{"formula": "free pair of neutral iodine and gold atoms", "case": "lowest electronic state found, spin-unrestricted", "xc": "scalar-relativistic PBE0", "remark": "unlike r2SCAN's", "number of excess majority-spin electrons at a distance of 0.6 Å": 2, "number of excess majority-spin electrons at a distance of 0.7 Å": 2, "number of excess majority-spin electrons at a distance of 0.9 Å": 2}
{"formula": "an O vacancy near the interface of SiO2 on Si3N4", "case": "4.1 Å into the amorphous SiO2 from interface 2, at a site bonded to 2 Si", "xc": "HSE06", "remark": "one site in one model; not converged with the cell's size; this method missed its lab check; includes rebonding", "mass-weighted structural difference between the equilibrium geometries in charge states +1 and -1 [amu^½ Å]": 8.0}
{"formula": "adsorbate-free Co(0001)", "case": "C atom (bonded to H and 2 O) of intact adsorbed HCOOH, coverage 1.19 per nm²", "xc": "PBEsol ΔSCF on r2SCAN+rVV10 geometries", "remark": "not checked against measurements", "C 1s CLS after adding the surface's pre-adsorption work function (ref. C bonded to H and 2 O in HCOOH gas) [eV]": -3.14}
{"formula": "SiH3(NMe2) adsorbed on bare α-quartz SiO2(0001), closed by siloxane bridges", "case": "coverage 0.70 per nm², intact", "xc": "r2SCAN+rVV10", "remark": "not checked against measurements", "adsorbate binding energy Eb (more negative = stronger binding) [eV]": -0.43}
{"formula": "hexagonal TiB₂", "sg": "P6/mmm", "case": "Cu interstitial defect", "xc": "optB86b-vdW on r2SCAN geometries", "remark": "not checked against measurements; may not be converged with the cell's size; it pushes an atom of B off its site", "solution energy of Cu relative to bulk Cu [eV]": 7.93}
{"formula": "(110) surface of NiAl with 9.7 terrace F per nm²", "case": "etch step *NiF + *F → NiF2(g) (the Ni is an adatom, and takes F from the terrace), 0.92 nm² cell", "xc": "r2SCAN+rVV10", "remark": "not checked against measurements", "E_rxn to the adsorbed product (lowest-energy configuration found) [eV]": -0.25}
{"formula": "InGaZnO₄ (amorphous, low density, 5.24 g/cm³)", "case": "O atom (bonded to 2 In and 1 Zn at 1.91 to 2.14 Å), defect-free, quenched sample 6", "xc": "r2SCAN", "remark": "such values missed their lab check; a learned potential made the glass", "¹⁷O quadrupolar coupling constant C_Q [MHz]": 3.72, "electric field gradient asymmetry parameter": 0.84}
{"formula": "the reaction Rh(acac)3(g) + 15/2 H2(g) → Rh(s) + 6 CO(g) + 9 CH4(g)", "case": "acac: acetylacetonate", "xc": "r2SCAN+rVV10//rev-vdW-DF2", "remark": "this method missed its lab check, putting depositions too far uphill", "electronic contribution to the reaction energy [eV]": -0.22, "reaction free energy at 200 °C with each gas at 1 bar [eV]": -5.35, "reaction free energy at 300 °C with each gas at 1 bar [eV]": -6.48, "reaction free energy at 400 °C with each gas at 1 bar [eV]": -7.57}
{"formula": "dipolar dissociation (DD) channel e⁻ + ZrH₃Cl → H⁻ + [ZrH₂Cl]⁺ + e⁻ (gas phase)", "xc": "B2GP-PLYP-D3(BJ)//ωB97X-D3(BJ)", "remark": "not checked against measurements", "thermodynamic threshold energy at 0 K [eV]": 9.95}
{"formula": "amorphous In-Ga-Zn oxide (In:Ga:Zn = 5:1:3)", "case": "O atom (bonded to 3 In and 1 Zn; 3.94 Å from the defect) at interstitial H (charge +1; as a hydroxyl; nearest metals Zn at 2.3 Å, In at 2.6 Å, In at 2.7 Å, In at 2.7 Å and Zn at 3.0 Å)", "xc": "HSE06 on r2SCAN geometries", "remark": "such values missed their lab check; a learned potential made the glass", "¹⁷O quadrupolar coupling constant C_Q [MHz]": -2.26}
{"formula": "anatase TiO₂ (101) (bulk I41/amd, free-standing slab, 4 cation layers)", "case": "2×1 cell, with 1 NH3 taken up on each face per 39 Å² cell", "xc": "r2SCAN on r2SCAN+rVV10 geometries", "remark": "not checked against measurements; sensitive to the arrangement of H", "vacuum-level difference ΔE_vac between the two sides (absolute value) [eV]": 0.03}
{"formula": "the gas-phase dissociation Ru(CO)2(CNMe) → Ru(CO)(CNMe) + CO", "case": "CNMe: methyl isocyanide", "xc": "r2SCAN-D4//ωB97X-D3(BJ)", "remark": "not checked against measurements; a ground state's spin is unsure", "ΔE_diss(0 K) [eV]": 2.01}
{"formula": "reaction Ti(C6H6)2* → Ti(cyclo[CCHCHCHCHCH])(C6H6)* + H* on Al-terminated Al3Ti(110)", "xc": "r2SCAN+rVV10//rev-vdW-DF2", "remark": "this method puts whole depositions too far uphill", "reaction energy at infinite separation of the adsorbed species [eV]": -0.46}
{"formula": "free pair of neutral indium and xenon atoms", "case": "lowest electronic state found, relative to the separate atoms", "xc": "scalar-relativistic MP2", "remark": "not checked against measurements", "potential energy of interaction with the atoms 0.45 Å apart [eV]": 4880.8, "potential energy of interaction with the atoms 0.5 Å apart [eV]": 3617.2, "potential energy of interaction with the atoms 0.7 Å apart [eV]": 1206.4, "potential energy of interaction with the atoms 0.9 Å apart [eV]": 488.8, "potential energy of interaction with the atoms 1 Å apart [eV]": 312.6, "potential energy of interaction with the atoms 1.1 Å apart [eV]": 202.5}
{"formula": "Si₃N₄(0001) (β phase, NH₂: 6.0 nm⁻², NH: 6.0 nm⁻²)", "case": "surface N atom (bonded to 2 H and Si, and to Hf of the adsorbate; 0.1 Å above the adsorbate-free surface's top heavy atom) beside the adsorbed product of the step Hf-N-H* + AlMe3 → Hf-N-AlMe2* + CH4 (earlier: HfCl4 binds at N-H and loses Cl as HCl, then NH3 replaces the grafted group's Cl with NH2, releasing HCl (three times)), coverage 0.67 per nm²", "xc": "r2SCAN ΔSCF on r2SCAN+rVV10 geometries", "remark": "its lab check passed, but had no case like this; the product may have lower forms", "N 1s BE (vs. E_vac of the adsorbate-free surface, one-point calibration to experiment) [eV]": 402.52, "EB(N 1s) − EB(substrate N 1s) [eV]": 2.10, "initial-state part of BE(N 1s) − BE(substrate N 1s) [eV]": 1.39, "screening component of the substrate-referenced nitrogen 1s binding-energy shift [eV]": 0.71}
{"formula": "gaseous Si(NsBu2)⁻", "case": "triplet, anion of: (di-sec-butylamido)silicon", "xc": "r2SCAN-D4//ωB97X-D3(BJ)", "remark": "the singlet is spin-contaminated, so the true gap may differ much; a ground state's spin is unsure", "ΔE_elec(singlet − triplet) [eV]": 0.09}
{"formula": "free pair of neutral arsenic and xenon atoms", "case": "lowest electronic state found, spin-unrestricted", "xc": "scalar-relativistic r2SCAN", "⟨S²⟩ at 0.7 Å": 3.76, "⟨S²⟩ at 0.8 Å": 0.77, "⟨S²⟩ at 0.9 Å": 0.76, "⟨S²⟩ at 1 Å": 0.76, "⟨S²⟩ at 1.1 Å": 0.76, "⟨S²⟩ at 1.2 Å": 0.76}
{"formula": "neutral Si–N hydrolysis of Si(NH₂)₂F-N(SiH₃)₂ (Si3N4 cluster model) in water", "case": "3 further explicit waters, in pure water, associative path", "xc": "PBE0-D3(BJ)/SMD//B3LYP-D4", "remark": "this method missed its lab check", "Gibbs free energy of the reactant complex relative to the separated reactants at 25 °C [kJ/mol]": 15.4, "relative Gibbs energy of intermediate 1 (adduct, 25 °C, separated reactants = 0) [kJ/mol]": 44.3, "free energy at 25 °C of the second activated complex (3 hydrogen transfers) relative to the sum of the individual reactant free energies [kJ/mol]": 55.6, "Gibbs free energy change from the separated reactants to the second intermediate, an adduct, at 25 °C [kJ/mol]": -12.4, "ΔG‡ for H transfer via TS3 measured from the separated reactants at 25 °C [kJ/mol]": 18.5, "relative Gibbs energy of intermediate 3 (adduct, 25 °C, separated reactants = 0) [kJ/mol]": 17.9}
{"formula": "amorphous In-Ga oxide (In:Ga = 1:2)", "case": "O atom (neighbours Ga at 1.84 Å (which has 4 O), Ga at 1.86 Å (5 O), In at 2.40 Å (6 O); 2.36 Å from the defect) at interstitial H (charge -1; as H on metal; nearest metals Ga at 1.5 Å, Ga at 2.2 Å, Ga at 2.8 Å, Ga at 3.1 Å and Ga at 3.7 Å)", "xc": "r2SCAN ΔSCF", "remark": "not checked against measurements; a learned potential made the glass; usually not the lowest form at this charge; includes a lasting rearrangement of the glass; without the cell's charged background, about 0.2 eV higher per unit of positive charge", "ΔBE(O 1s) relative to the O mean in the defect-free film [eV]": -0.47}
{"formula": "gas-phase reaction SiH2Me2 + NH3 → SiH2Me(NH2) + CH4", "xc": "CCSD(T)//PBE0-D3(BJ)", "remark": "not checked against measurements; the barrier from the reactants' complex may be much higher", "ΔH^‡ at 298 K for one step, referenced to isolated reactants [kJ/mol]": 212.3}
{"formula": "Si", "case": "vanadium interstitial defect, charge 0, spin 5/2, about Td symmetry, nucleus: Si with 4 Si at 2.35 to 2.36 Å, 4.51 Å from the atom with the most spin, mean of 12 alike", "xc": "DD-PBE0 on HSE06 geometries", "remark": "the ground state is unsure; the isotropic part lacks core polarization", "²⁹Si isotropic hf coupling (Axx + Ayy + Azz)/3 [MHz]": -4.50, "A_dip(²⁹Si) (A∥ = A_iso + 2A_dip) [MHz]": -0.07}
{"formula": "perovskite KTaO3", "case": "(001) film at -3% biaxial strain, space group P4mm", "xc": "PBEsol", "remark": "not checked against measurements; functionals give different space groups", "energy of the strained cell relative to the stress-free cell [meV per formula unit]": 165.9, "average in-plane stress (tensile positive) [GPa]": -13.2}
{"formula": "anatase TiO2 with 1 Ca for Ti and 2 interstitial H in 16 formula units", "case": "lowest arrangement found, stress-free, space group C2, the ideal anatase cell's axes a ≤ b", "xc": "PBEsol", "remark": "the same calculation in PBEsol on the r2SCAN+rVV10 structure missed its lab check", "electronic dielectric constant along a": 6.30, "optical dielectric constant along the b axis": 6.30, "optical dielectric constant along the c axis": 5.88}
{"formula": "amorphous In-Ga-Zn oxide (In:Ga:Zn = 2:2:1)", "case": "O atom (bonded to 3 In and 1 Zn; 3.20 Å from the defect) at interstitial H (charge -1; as H on metal; nearest metals Zn at 1.6 Å, In at 2.0 Å, In at 3.3 Å, Ga at 3.4 Å and In at 3.6 Å)", "xc": "r2SCAN", "remark": "such values missed their lab check; a learned potential made the glass; usually not the lowest form at this charge; includes a lasting rearrangement of the glass", "¹⁷O quadrupolar coupling constant C_Q [MHz]": -1.68, "electric field gradient asymmetry parameter": 0.76}
{"formula": "Si₀.₇₅Ge₀.₂₅(001)/SiO₂ interface with Si₀.₇₅Ge₀.₂₅ pseudomorphically strained to Si", "case": "Si dangling bond (backed by two Si and one Ge, a model of the Pb1 centre) near the interface, 1.0 Å into the Si0.75Ge0.25 from interface 1, total charge 0, reaction: Si• + H2O → Si-OH + H", "xc": "r2SCAN", "remark": "one path at one site in one model; the released atom ends up bonded, not free; an end point may not be fully relaxed; only H's modes are counted; not checked against measurements", "ΔZPE of the forward barrier for H [eV]": -0.163, "zero-point energy contribution to the forward reaction barrier for deuterium [eV]": -0.115, "change in reverse barrier height due to zero-point energy, H case [eV]": -0.095, "ZPE correction to the reverse activation energy (D) [eV]": -0.067, "reaction-energy shift from zero-point motion for ¹H [eV]": -0.068, "difference in zero-point energy between products and reactants, with deuterium [eV]": -0.048}
{"formula": "the gas-phase reaction SiEt(OMe)3 → SiH(OMe)3 + C2H4", "xc": "transition-state theory on ωB97M-V//PBE0-D3(BJ)", "remark": "not checked against measurements", "log10 k_uni (s⁻¹) in the high-pressure limit at 200 °C": -26.4, "log10 k_uni (s⁻¹) in the high-pressure limit at 300 °C": -19.6, "log10 k_uni (s⁻¹) in the high-pressure limit at 400 °C": -14.8}
{"formula": "monoclinic (P21/c) ZrO2 with La on 12.5% of the cation sites and compensating vacancies on 3.12% of the O sites", "case": "clamped to the polar phase's (001) plane at +2% biaxial strain, in its own lowest orientation, one quasi-random Zr28La4O62 cell", "xc": "PBEsol", "remark": "not checked against measurements", "calculated band gap (counting any defect levels) [eV]": 3.56}
{"formula": "clean TiN(100)", "case": "reaction Ru(EtCp)(dmpd) → Ru(EtCp)* + dmpd* (Ru(EtCp)(dmpd) = (2,4-dimethylpentadienyl)(ethylcyclopentadienyl)ruthenium) at a full inhibitor layer of bis(dimethylamino)dimethylsilane (bound by SiMe2(NMe2)2 → SiC4H12N* + C2H6N*; 1.1 per nm²), less one molecule per cell,, 1.78 nm² cell, gas at 10 Pa", "xc": "transition-state theory on rev-vdW-DF2//r2SCAN+rVV10", "remark": "not checked against measurements; from a constrained structure, not a true saddle; with estimated vibrations", "log10 of the backward rate constant (s⁻¹) at 250 °C": -11.1, "log10 γ (γ = reaction probability per collision) at 250 °C": -20.5}
{"formula": "α-Al₂O₃", "case": "Ti interstitial defect, with the pure elements as reservoirs", "xc": "rev-vdW-DF2 with HSE06 band edges", "remark": "a lower state may be missing; the guest may have taken a host atom's site; an unsure finite-size correction; not checked against measurements", "formation energy (EF = Eg/2) [eV]": 4.62, "stable charge state q at midgap EF [e]": 3}
{"formula": "H₂O(ads) → OH(ads) + H(ads) on the Mo(321) surface", "xc": "RPBE//rev-vdW-DF2", "activation barrier relative to the adsorbed reactant [eV]": 0.54, "transition-state level on the energy profile, with the gas-phase reactant as zero [eV]": 0.07}
{"formula": "Mn-substituted polar orthorhombic Hf₀.₅Zr₀.₅O₂ with Mn on 6.25% of cation sites and 3.12% of the O sites vacant to compensate it", "case": "stress-free, one quasi-random Hf15Zr15Mn2O62 cell", "xc": "r2SCAN", "remark": "not checked against measurements", "VRH bulk modulus [GPa]": 201, "GH [GPa]": 98}
{"formula": "t-phase (P42/nmc) Hf₀.₅Zr₀.₅O₂ with Gd and Ge dopants on 12.5% and 6.25% of the cation sites and compensating vacancies on 3.12% of the O sublattice", "case": "stress-free, one quasi-random Hf13Zr13Gd4Ge2O62 cell", "xc": "PBEsol", "remark": "not checked against measurements", "smallest pseudocubic lattice constant [angstrom]": 5.088, "intermediate pseudo-cubic cell parameter [angstrom]": 5.126, "max(apc, bpc, cpc) [angstrom]": 5.140}